{"compound": "Cu3MoO6", "space_group": "P1", "method": "r2SCAN+U", "computed band gap [eV]": 1.43}